First-principles data

1. otherwise clean 2×1-reconstructed Ge(001) under an in-plane strain of −1.5%, reaction Cl* + H* → HCl(g) (recombinative desorption) at the two atoms of one dimer (Ge-Cl and Ge-H), 2.48 nm² cell: r2SCAN+rVV10 d(Cl–H) at the TS (bond formed) 1.43 Å, TS bond length of the Ge–H bond that is cleaved 2.03 Å, TS bond length of the Ge–Cl bond that is cleaved 2.61 Å, lower bound on ν_imag at the transition state 158 1/cm
2. Si(001)-(2×1):H with one P atom immediately below the reaction site, which is itself not part of the H coverage, reaction Cl* + H* → HCl(g) (recombinative desorption) at the two atoms of one dimer (Si-Cl and Si-H), 2.36 nm² cell: r2SCAN+rVV10 d(Cl–H) at the TS (bond formed) 1.62 Å, TS bond length of the Si–H bond that is cleaved 1.71 Å, TS bond length of the Si–Cl bond that is cleaved 3.37 Å, lower bound on ν_imag at the transition state 597 1/cm
3. otherwise clean Si(001)-(2×1) with a Ge top layer, reaction Cl* + H* → HCl(g) (recombinative desorption) at neighbouring atoms of two dimers in one row (Ge-Cl and Ge-H), 2.36 nm² cell: r2SCAN+rVV10 d(Cl–H) at the TS (bond formed) 1.42 Å, TS bond length of the Ge–H bond that is cleaved 2.08 Å, TS bond length of the Ge–Cl bond that is cleaved 2.60 Å, lower bound on ν_imag at the transition state 54 1/cm
4. otherwise H-passivated Si(110) surface, reaction Cl* + H* → HCl(g) (recombinative desorption) at two bonded surface atoms (Si-Cl and Si-H), 1.25 nm² cell: r2SCAN+rVV10 d(Cl–H) at the TS (bond formed) 1.32 Å, TS bond length of the Si–H bond that is cleaved 2.52 Å, TS bond length of the Si–Cl bond that is cleaved 2.64 Å, lower bound on ν_imag at the transition state 71 1/cm
5. pristine Al(111) surface, etch step HCl(g) → Cl (on 1 Al) + H (on 3 Al) (HCl breaking its H-Cl bond), 1.10 nm² cell: r2SCAN+rVV10 Cl-H separation at the saddle point (bond broken in the reaction) 1.51 Å, minimum possible magnitude of the TS imaginary frequency 667 1/cm